First-principles data

At the r2SCAN level, monoclinic Cd2SnSeS3 (Cm) shows a density of 4.458 g/cm³, a mean distance to the nearest neighbour of 2.466 Å, a lattice constant a of 8.389 Å, a lattice constant b of 8.496 Å, a lattice constant c of 6.807 Å and a β of the conventional cell of 127.2 °.

According to r2SCAN, rhombohedral Co3PdSi4 (R3) has a density of 7.220 g/cm³, a mean distance to the nearest neighbour of 2.328 Å, a lattice constant a of 6.323 Å, a lattice constant c of 7.882 Å and a mean distance from the Pd site to its 13 nearest neighbours of 2.598 Å.

At the r2SCAN level, hexagonal Y3NiLi2Al3 (P-62m) shows a density of 3.837 g/cm³, a mean distance to the nearest neighbour of 2.721 Å, a lattice constant a of 7.055 Å, a lattice constant c of 4.220 Å and a mean distance from the Li site to its 9 nearest neighbours of 2.961 Å.

At the r2SCAN level, hexagonal Ti3Rh2CoAl3 (P-62m) shows a density of 6.200 g/cm³, a mean distance to the nearest neighbour of 2.550 Å, a lattice constant a of 7.102 Å, a lattice constant c of 3.000 Å and a mean distance from the Rh site to its 11 nearest neighbours of 2.718 Å.